DFT results

Calculations on reacted H2O2 (split into OH (on Si) and OH (on Co and Si)) on clean Si-Co-Si trilayer-terminated CoSi2(111) (coverage 0.91 per nm²) with r²SCAN on r²SCAN+rVV10 geometries (remark: other products may be lower) yield a work function with the adsorbate of 4.89 eV.
Calculations on reacted Ru(EtCp)2 (split into C14H17Ru (on Ir) and H (on Ir)) on bare (111)-oriented iridium surface (coverage 0.98 per nm²) with r²SCAN on r²SCAN+rVV10 geometries (remark: other products may be lower) yield a work function with the adsorbate of 3.74 eV.
Calculations on reacted Mo(NMe2)4 (turned into C8H27MoN4 (with H3 from the slab, on O)) on TiN(111), with a full layer of O in the places of the next N, and H on one O in three (coverage 1.08 per nm²) with r²SCAN on r²SCAN+rVV10 geometries (remark: an idealized termination; other products may be lower) yield a work function with the adsorbate of 2.34 eV.
Calculations on reacted dicobalt hexacarbonyl tert-butylacetylene (split into C10H9Co2O4 (on Al and Ru), 2 × CO (on Ru) and H (on Ru)) on RuAl(110) (clean surface) (coverage 1.00 per nm²) with r²SCAN on r²SCAN+rVV10 geometries (remark: other products may be lower) yield a work function with the adsorbate of 5.19 eV.
Calculations on the adsorbed product of the step GaMe3 → GaMe2* + Me* on bare (0001)-oriented ruthenium surface (coverage 0.99 per nm²) with r²SCAN on r²SCAN+rVV10 geometries (remark: the product may have lower forms) yield a work function with the adsorbate of 4.46 eV.
With r²SCAN on r²SCAN+rVV10 geometries, we obtain for intact adsorbed GaMe3 on bare C54-phase TiSi2(001) (coverage 0.64 per nm²) (remark: the thin slab distorts; the surface is metastable, as it has a lower form; at best metastable, as a reacted form is lower) a work function with the adsorbate of 3.76 eV.
With r²SCAN on r²SCAN+rVV10 geometries, we obtain for the adsorbed product of the step MoOCl4 → MoOCl3* + Cl* on bare Al(111) (coverage 0.91 per nm²) (remark: the product may have lower forms) a work function with the adsorbate of 5.03 eV.
With r²SCAN on r²SCAN+rVV10 geometries, we obtain for reacted EtSH (split into C2H5S (on Si) and H (on Si)) on pristine (010) facet of Pnma NiSi (smallest lattice constant b) (coverage 0.89 per nm²) (remark: the thin slab distorts; the surface is metastable, as it has a lower form; other products may be lower) a work function with the adsorbate of 4.19 eV.
With r²SCAN on r²SCAN+rVV10 geometries, we obtain for reacted BCl3 (split into BCl (on Mo) and 2 × Cl (on Mo)) on bare (110)-oriented molybdenum surface (coverage 0.89 per nm²) (remark: other products may be lower) a work function with the adsorbate of 4.80 eV.
With r²SCAN on r²SCAN+rVV10 geometries, we obtain for intact adsorbed iPrOH on bare W(110) (coverage 0.88 per nm²) a work function with the adsorbate of 3.90 eV.
With r²SCAN on r²SCAN+rVV10 geometries, we obtain for intact adsorbed MoO2Cl2 on bare cubic TaN(100), distorted (coverage 0.65 per nm²) (remark: the thin slab distorts; the surface is metastable, as it has a lower form) a work function with the adsorbate of 4.02 eV.
With r²SCAN on r²SCAN+rVV10 geometries, we obtain for intact adsorbed Cr(CO)6 on NiAl(110) (clean surface) (coverage 1.08 per nm²) (remark: at best metastable, as a reacted form is lower) a work function with the adsorbate of 4.94 eV.
With r²SCAN on r²SCAN+rVV10 geometries, we obtain for intact adsorbed SiMe3(NMe2) on bare (111)-oriented copper surface (coverage 1.14 per nm²) a work function with the adsorbate of 3.53 eV.